Simulation summary

When interstitial H in wurtzite ZnO (P63mc) (charge +1) is calculated with r2SCAN + T-matrix (remark: not checked against measurements; the defect's scattering is probably a little low; a charged defect's resonance can depend on the cell's size; rough, as an atom is too loosely held to be harmonic), the lowest phonon scattering resonance frequency (sharp or broad) from phase-shift analysis is 1.6 THz.
We ran r2SCAN + T-matrix on an iron atom occupying a carbon lattice site (FeC) in 3C-carborundum (defect charge +3, spin moment 3 μ_B, off-center Fe in a vacancy-interstitial-like configuration) (remark: not checked against measurements; the defect's scattering is probably a little low; a charged defect's resonance can depend on the cell's size; leaves out scattering by the defect's spin or reorientation) and found that its lowest phonon scattering resonance frequency (sharp or broad) from phase-shift analysis is 4.3 THz.
When a hydrogen atom occupying a nitrogen lattice site (HN) in aluminium nitride (q = -1, S = 1/2, H displaced into an interstitial-vacancy-like configuration) is calculated with HSE06 (partly with r2SCAN force constants) + T-matrix (remark: not checked against measurements; the defect's scattering is probably a little low; a charged defect's resonance can depend on the cell's size; leaves out scattering by the defect's spin or reorientation; the change in the bonds probably reaches beyond the atoms calculated; from a small supercell, whose images affect the defect strongly; rough, as a distortion around the defect is nearly unstable), the lowest phonon scattering resonance frequency (sharp or broad) from phase-shift analysis is 3.2 THz.
When interstitial Au in zinc-blende GeSi (F-43m) (ordered model, charge +1) is calculated with r2SCAN + T-matrix (remark: not checked against measurements; the real, disordered material conducts heat much less well; rough, as an atom is too loosely held to be harmonic), the lowest phonon scattering resonance frequency (sharp or broad) from phase-shift analysis is 1.0 THz.
We ran HSE06 (partly with r2SCAN force constants) + T-matrix on a substitutional ruthenium atom (RuC) in cubic diamond (carbon) (uncharged) (remark: not checked against measurements; from a small supercell, whose images affect the defect strongly) and found that its lowest phonon scattering resonance frequency (sharp or broad) from phase-shift analysis is 6.3 THz.
We ran PBEsol (partly with r2SCAN force constants) + T-matrix on gallium vacancies in rhombohedral IGZO (R3m, #160) (ordered structure, -3 charge state) (remark: not checked against measurements; the defect's scattering is probably a little low; a charged defect's resonance can depend on the cell's size; the real, disordered material conducts heat much less well; a lower structure may have been missed; this charge state may not be the stable one) and found that its lowest phonon scattering resonance frequency (sharp or broad) from phase-shift analysis is 2.2 THz.
We ran PBEsol (partly with r2SCAN force constants) + T-matrix on a platinum atom occupying a gallium lattice site (PtGa) in gallium mononitride (charge-neutral, N↑ − N↓ = 3) (remark: not checked against measurements; leaves out scattering by the defect's spin or reorientation) and found that its lowest phonon scattering resonance frequency (sharp or broad) from phase-shift analysis is 1.9 THz.
We ran HSE06 (partly with r2SCAN force constants) + T-matrix on oxygen vacancies in corundum-type gallium sesquioxide (defect charge of +2) (remark: not checked against measurements; the defect's scattering is probably a little low; a charged defect's resonance can depend on the cell's size; the change in the bonds probably reaches beyond the atoms calculated; a lower structure may have been missed; this charge state may not be the stable one) and found that its lowest phonon scattering resonance frequency (sharp or broad) from phase-shift analysis is 3.3 THz.
We ran r2SCAN + T-matrix on a palladium atom occupying a magnesium lattice site (PdMg) in magnesium monoxide (defect charge of +2) (remark: not checked against measurements; the defect's scattering is probably a little low; a charged defect's resonance can depend on the cell's size) and found that its lowest phonon scattering resonance frequency (sharp or broad) from phase-shift analysis is 11 THz.
When Sr on In's site in bixbyite In2O3 (Ia-3) (S6-symmetric In site, charge -1) is calculated with HSE06 (partly with r2SCAN force constants) + T-matrix (remark: not checked against measurements; the defect's scattering is probably a little low; a charged defect's resonance can depend on the cell's size), the lowest phonon scattering resonance frequency (sharp or broad) from phase-shift analysis is 2.1 THz.
When In on Sn's site in rutile SnO2 (P42/mnm) (charge -1) is calculated with r2SCAN + T-matrix (remark: not checked against measurements; the defect's scattering is probably a little low; a charged defect's resonance can depend on the cell's size), the lowest phonon scattering resonance frequency (sharp or broad) from phase-shift analysis is 6.9 THz.